First-principles data

Within HSE, N on O's site next to interstitial H in wurtzite ZnO (space group P63mc) (net spin 1 μB at charge +1 and 0 μB at charge 0, in a metastable form at charge +1) (remark: such energies were too low in their lab check) is found to have a classical (Franck-Condon) emission energy for radiative electron capture at charge +1 of 1.33 eV and a vertical hole photoionization energy of the defect in charge state +1 of 1.21 eV.
1L-GaSe on polar 1L-In2Te3 (α-In2Se3 type) ((2×2)/(√3×√3)R30° supercell, polar layer strained to match, polarization pointing away from GaSe on its octahedral side) was studied in r²SCAN+rVV10 (remark: not checked against measurements), where its CB offset of GaSe measured from the polar layer's CB edge equals 1.280 eV and its conduction-band minimum (CBM) energy of GaSe, with the vacuum level below the polar layer set to zero equals -2.531 eV.
InSb (F-43m) with Al replacing 3.12% of the In atoms (4.5×10²⁰ cm⁻³) (periodically arranged neutral impurities, cell dimensions from r2SCAN+rVV10 for the undoped crystal, no spin-orbit interaction) was studied in TASK on r²SCAN geometries (remark: not checked against measurements), where its calculated band gap Eg of the undoped host equals 0.403 eV and its calculated gap between occupied and unoccupied bands of the doped supercell at the sampled k-points equals 0.441 eV.
the product complex of the gas-phase ligand metathesis SnCl4 + Al(N(CH3)2)3 → Sn(N(CH3)2)Cl3 + Al(N(CH3)2)2Cl (2S+1 = 1) was studied in ωB97X-D3(BJ), where its Al–Cl separation for the bond created by the reaction equals 2.12 Å and its Mayer bond order of the Al–Cl bond formed in the reaction equals 1.17.
Within PBEsol on HSE06 geometries, C-site B neighboring C-site N in 3C-SiC (space group #216) (3C polytype, charge +1, spin 1/2, about Cs symmetry, nucleus: Si with 3 C at 1.87 to 1.90 Å and 1 B at 1.98 Å, 1.98 Å from the atom with the most spin, mean of 2 alike) is found to have a ∫(ρ↑ − ρ↓) dV over the atom's Voronoi cell of 0.058 electrons.
Within HSE06 on r²SCAN geometries, an extra Ge atom in hydrogenated amorphous silicon carbide (SiC:H) with 42% H (Fermi level at mid-gap) (remark: not checked against measurements; the glass is a bond-switching model; no lower charge was tried) is found to have a thermodynamically stable charge state of 0.00 e.
Within LAK on r²SCAN geometries, an O atom (bonded to 2 In, 1 Ga and 1 Zn; to 1 In and 3 Zn without the defect; 2.76 Å from the defect) at an O vacancy with one H 3.5 Å away (charge -1; as H on metal; the missing O was bonded to 1 In and 3 Zn; the metals nearest to the vacant site are In at 1.6 Å, In at 1.8 Å, Zn at 2.0 Å, Zn at 3.6 Å and In at 3.9 Å) in amorphous InGaZnO4 (cooled at 270 K/ps) (remark: such values missed their lab check; a learned potential made the glass; metals trap two of the electrons, and in HSE06 such forms are almost never as stable as charge +1; includes a lasting rearrangement of the glass) is found to have an oxygen-17 quadrupolar coupling C_Q of 2.87 MHz.
Within RPBE on r²SCAN+rVV10 geometries, the short-circuited Ru(0001)/Pca2_1-HfO2(111)/Ru(0001) heterostructure (6 cation planes thick, hcp Ru strained to fit the film, abrupt single-domain model, polarization counted from cubic fluorite, with 1/2 O removed for each outermost cation at its top interface, polarized toward the top interface) (remark: not checked against measurements) is found to have a through-thickness electric field in the film (positive along P, negative against it) of -1.0 MV/cm.
Within r²SCAN with semicore states, a Ga atom (bonded to 4 O at 1.82 to 1.93 Å) in amorphous Ga-Zn oxide (Ga:Zn = 1:5) (defect-free, quenched sample 6) (remark: such values missed their lab check; a learned potential made the glass) is found to have a ⁷¹Ga QCC (C_Q) of 19.1 MHz.
Within PBEsol on HSE06 geometries, N on O's site next to N on O's site in monoclinic ZrO2 (space group P21/c) (charge +1, spin 1/2, on the O site with 3 Zr at a mean 2.09 Å and the O site with 3 Zr at a mean 2.09 Å, about C1 symmetry, nucleus: Zr with 6 O at 2.04 to 2.30 Å and 1 N at 2.22 Å, 3.07 Å from the atom with the most spin) (remark: the isotropic part lacks core polarization) is found to have a b(⁹¹Zr) (axial hf coupling, A∥ = a + 2b) of -7.92 MHz.
Within r²SCAN ΔSCF on r²SCAN+rVV10 geometries, a C atom (bonded to 3 H and C; C-C 1.50 Å) of intact adsorbed acetylacetone (enol) on aminated m-HfO2(001) with 3.8 bridging NH2/nm² and 3.8 bridging OH/nm² (surface concentration Γ = 0.95 nm⁻²) (remark: not checked against measurements; the surface is metastable, as it has a lower form; at best metastable, as a reacted form is lower) is found to have a C 1s binding energy shift relative to C bonded to 3 H and C in gas-phase Hacac (1.50 Å from its heavy neighbor) of -0.61 eV, an initial-state part of the C 1s shift (relative to C bonded to 3 H and C in gaseous Hacac, 1.50 Å from its heavy neighbour) of 0.56 eV and a final-state (screening) part of the C 1s shift (relative to C bonded to 3 H and C in gaseous Hacac, 1.50 Å from its heavy neighbour) of -1.17 eV.
ZnO (P63mc) at a doping level of 1.2×10²¹ cm⁻³ (2.78% substitution of Zn by As) (periodic array of neutral dopants, at the undoped r2SCAN lattice, site symmetry m) was studied in r²SCAN (remark: not checked against measurements; another form is close in energy, and other methods may prefer it), where its fractional change in the c lattice constant if the supercell were relaxed equals 0.245 %, its lattice strain ε⊥c for an unconstrained cell equals 0.342 %, its (Δa/a)/N_dopant equals 2.63 Å³ and its calculated bandgap shift caused solely by the dopants' lattice strain equals -0.013 eV.
A Mg interstitial defect in zircon (ZrSiO4) was studied in r²SCAN with HSE06 band edges (remark: the carriers may be the host's own; a lower state may be missing; a charge may not be stable; the host's gap may be too narrow; the carriers probably lie mostly on the host's atoms), where its (+2/+1) double donor level above the valence band equals 5.29 eV, its (+2/+1) double donor level below the conduction band equals 1.16 eV, its (+1/0) donor level above the valence band equals 5.33 eV and its (+1/0) donor level below the conduction band equals 1.12 eV.
Within harmonic transition-state theory on rev-vdW-DF2, the reaction SiH4* → SiH3* + H* on Mo(110) precovered with 2.7 N(CH3)2 per nm² (1.12 nm² cell) (remark: this method missed its lab check on clean surfaces' barriers; an adsorbed state may be short-lived; it may split as it lands) is found to have a log10(k1/s⁻¹), forward step, T = 200 °C of 12.8, a log10(k1/s⁻¹), forward step, T = 300 °C of 12.8 and a log10(k1/s⁻¹), forward step, T = 400 °C of 12.8.
Within HSE06//r²SCAN+rVV10, the reaction OH(surface) + 1/2 F2(g) → F(surface) + 1/2 O2(g) + 1/2 H2(g) on Si(111) (top Si atoms each bonded to one OH) after replacing 2.6 OH/nm² with F (1.15 nm² surface cell) (remark: r2SCAN+rVV10 missed its lab check on metals) is found to have a mean energy of reaction for building up this coverage from zero of -0.63 eV.
Within RPBE//rev-vdW-DF2, the fragmentation of adsorbed TiCl4 into adsorbed TiCl3 and one chlorine adatom on the Si-terminated (111) face of C54 TiSi2 precovered with iodine at an areal density of 5.9 atoms/nm² (surface cell area 1.36 nm²) (remark: the layer has a lower arrangement that the search missed; any barrier to entering the layer is left out; only an estimate, as no saddle converged) is found to have an ETS − E(gas-phase reactant) of 1.13 eV.
Within r²SCAN, a vacancy on an O site near the interface of SiO2 with polar-face 4H-SiC (structure model 3) (in a-SiO2 5.3 Å from interface 1, the Si-face 4H-SiC(0001)/a-SiO2 interface, site bound to 2 Si) (remark: one site in one model; one charge is only metastable; the same calculation in HSE06 missed its lab check) is found to have a Fermi level above the 4H-SiC VBM at which charge states +1 and 0 have equal formation energy of -0.47 eV.
Within PBEsol ΔSCF on r²SCAN geometries, O-site F neighboring O-site F in MgO (space group #225) (charge 0, atom: O with 6 Mg at 2.04 to 2.17 Å, 3.4 Å from the defect) (remark: such values missed their lab check) is found to have an O 1s BE shift vs. pristine crystal of -0.49 eV.
Within LAK on r²SCAN geometries, a Ga atom (neighbours O at 1.81, 1.86 and 1.93 Å; H at 1.58 Å; nearest metal Ga at 3.18 Å; 1.58 Å from the defect) at an O vacancy holding one H (charge -1; as H on metal; the missing O was bonded to 2 In and 1 Ga; nearest metals Ga at 1.6 Å, In at 2.4 Å, In at 2.5 Å, Ga at 3.2 Å and Ga at 3.4 Å) in a-In-Ga-O (cation ratio In:Ga = 1:2) (remark: such values missed their lab check; a learned potential made the glass; metals trap two of the electrons, and in HSE06 such forms are almost never as stable as charge +1; includes a lasting rearrangement of the glass; the sign means little, as η is near 1) is found to have a ⁷¹Ga QCC (C_Q) of -22.1 MHz and a η (EFG) of 0.94.
Within r²SCAN, the bound P–vacancy pair, with the vacancy on the V site, in VSi2 (space group #180) (remark: not checked against measurements) is found to have a base-10 logarithm of the number of vacancies per host atom needed to bind half of the phosphorus atoms at 100 °C of -40.5, a base-10 logarithm of the number of vacancies per host atom needed to bind half of the phosphorus atoms at 400 °C of -22.9 and a base-10 logarithm of the number of vacancies per host atom needed to bind half of the phosphorus atoms at 800 °C of -14.8.
Within PBEsol on r²SCAN geometries, vacancy-assisted Li migration in RuSi (space group #221) (occupying the Ru lattice site, associated with a missing Ru atom) (remark: the same calculation in r2SCAN missed its lab check; an upper bound; sensitive to the numerical settings) is found to have an activation energy of diffusion at a fixed vacancy concentration of 3.72 eV.
Within rev-vdW-DF2//r²SCAN+rVV10, the reaction C2H5* + H* → C2H6(g) (recombinative desorption) at two bonded surface atoms (In-C2H5 and P-H) on otherwise clean InP(111)A-2×2 (1.80 nm² cell) (remark: r2SCAN+rVV10 missed its lab check on barriers; a higher saddle may lie on the way) is found to have an activation energy of 1.54 eV and a reverse barrier from the adsorbed products of 2.13 eV.
Within HSE, O-site N neighboring Ga-site Zn in beta-Ga2O3 (charge +3, spin 1/2, on the Ga site with 4 O at a mean 1.84 Å and the O site with 3 Ga at a mean 1.91 Å, about Cs symmetry, nucleus: O with 1 N at 1.36 Å and 2 Ga at 1.97 to 2.25 Å, 1.36 Å from the atom with the most spin, mean of 2 alike) is found to have a ¹⁷O A-tensor eigenvalue of smallest magnitude of 7.52 MHz, a ¹⁷O HFC principal value Aii (second largest in magnitude) of 10.0 MHz, a principal component of A(¹⁷O) with the largest absolute value of -58.3 MHz and a core-polarisation term of the isotropic ¹⁷O HFCC of 15.9 MHz.
Mg on C's site next to interstitial C in C (space group Fd-3m) (charge -1, spin 1/2, about Cs symmetry, nucleus: C with 4 C at 1.49 to 1.56 Å, 2.25 Å from the atom with the most spin, mean of 2 alike) was studied in PBEsol on HSE06 geometries, where its ¹³C Fermi contact term a equals 30.4 MHz, its ¹³C anisotropic hyperfine parameter b (A∥ = a + 2b) equals 3.62 MHz and its ∫(ρ↑ − ρ↓) dV over the atom's Voronoi cell equals 0.030 electrons.